DFT results

| Compound | Case | Method | Remark | Result |
|---|---|---|---|---|
| dehydroxylated α-quartz SiO₂(0001) with a siloxane-bridge termination | band of the antisymmetric Si-C stretch of CH3 bonded to Si (mixed with the rock of CH3 bonded to Si; one mode per cell) at the reacting site after the step SiMe3(NMe2) → SiMe3* + NMe2*, 1.4 nm² per periodic cell | r2SCAN+rVV10 | not checked against measurements; the product may have lower forms | infrared intensity per cell for polarization perpendicular to the surface 0.5 km/mol |
| hydroxyl-terminated monoclinic HfO₂(1̄11) with 2.3 terminal and 2.3 bridged OH per nm² | band of the O-H stretch of OH bonded to Hf (one mode per cell) at the reacting site before the step O-H* + InMe3 → O-InMe2* + CH4, 1.3 nm² per periodic cell | DFT (PBEsol) | not checked against measurements; rough, from few k-points | absolute IR intensity A per cell (E ∥ surface, both directions summed) 9.7 km/mol |
| Si(100)-(2×1), with one H on each dimer atom | band of the antisymmetric C-H stretch of CH3 bonded to C (2 modes per cell) at the reacting site after the step Si-H* + Ru(EtCp)(dmpd) → Si-Ru(EtCp)* + Hdmpd (dmpd = 2,4-dimethylpentadienyl), 1.2 nm² cell | rev-vdW-DF2 | not checked against measurements; the product may have lower forms | infrared intensity per cell for polarization perpendicular to the surface 4.1 km/mol |
| amorphous InGaZnO₄ surface with 6.9 OH groups per nm² | band of the O-H stretch of OH bonded to Ga and In (one mode per cell) at the reacting site after the step O-H* + O-AlCl2* → (O)2AlCl* + HCl (earlier: AlCl3 monomer binds at O-H and loses Cl as HCl), 1.2 nm² per periodic cell | DFT (PBEsol) | not checked against measurements; one small patch, and a learned potential made the glass; other bonds also changed, which the equation doesn't show; the product may have lower forms; rough, from few k-points | absolute IR intensity A per cell (E ∥ surface, both directions summed) 38 km/mol |
| β-Si₃N₄(0001) (NH₂: 6.0 nm⁻², NH: 6.0 nm⁻²) | band of the Si-N stretch of NH bonded to Hf and Si (mixed with the rock of NH2 bonded to Si; one mode per cell) at the reacting site after the step N-H* + HfCp(NMe2)3 → N-Hf(C5H5)(NMe2)2* + HNMe2, 1.5 nm² per periodic cell | DFT (PBEsol) | not checked against measurements; the product may have lower forms; rough, from few k-points | absolute IR intensity A per cell (E ∥ surface, both directions summed) 17 km/mol |
| hydroxyl-covered (0001) face of alpha-Al₂O₃ with 15.3 bridged OH groups/nm² | band of the antisymmetric C-H stretch of CH3 bonded to Si (6 modes per cell) at the reacting site before the step O-SiMe3* + AlMe3 → O-AlMe2* + SiMe4 (earlier: SiMe3(NMe2) binds at O-H and loses NMe2 as HNMe2), 1.4 nm² per periodic cell | r2SCAN+rVV10 | not checked against measurements | infrared intensity per cell for polarization perpendicular to the surface 32 km/mol |